{"compound": "monoclinic Pd₅Se₂", "space_group": "C2/c, No. 15", "system": "(001) surface, film thickness 13.6 Å", "method": "r²SCAN+SOC", "density of states within about 0.2 eV of the Fermi level [states/eV per atom]": 0.533}
{"compound": "monoclinic Sr₅Ca₂", "space_group": "C2/c, No. 15", "system": "(001) surface, film thickness 10.6 Å", "method": "v2-sregTM", "density of states within about 0.2 eV of the Fermi level [states/eV per atom]": 1.515}
{"compound": "cubic ScAu₂Zn", "space_group": "Fm-3m, No. 225", "system": "(110) surface, film thickness 9.2 Å", "method": "r2SCAN", "remark": "doubtful", "density of states within about 0.2 eV of the Fermi level [states/eV per atom]": 0.512}
{"compound": "Sc6Sn2O", "space_group": "P-3m1", "system": "(0001) surface, 5.1 Å film", "method": "HSE06", "density of states within about 0.2 eV of the Fermi level [states/eV per atom]": 0.554}
{"compound": "ZrNb₂Mo₂", "system": "(001)-oriented film, slab thickness of about 9 Å, indexed in the ordered cell, Mo atoms nearest the surface replaced with W", "method": "HSEsol", "density of states within about 0.2 eV of the Fermi level [states/eV per atom]": 0.902}
{"compound": "tetragonal Y₄RuPt₃", "space_group": "P4/mmm, No. 123", "method": "HSE06", "density of states within about 0.2 eV of the Fermi level [states/eV per atom]": 0.377}
{"compound": "tetragonal Sn₃Sb₂As", "space_group": "I4/mmm, No. 139", "system": "(001) surface, film thickness 17.9 Å", "method": "HSE06", "remark": "doubtful", "density of states within about 0.2 eV of the Fermi level [states/eV per atom]": 0.428}
{"compound": "SmCoSb2", "space_group": "P4/nmm", "method": "PBEsol+U", "density of states within about 0.2 eV of the Fermi level [states/eV per atom]": 0.675, "spin polarisation near the Fermi level [%]": 36.28, "largest spin moment on one atom [μB]": 5.627}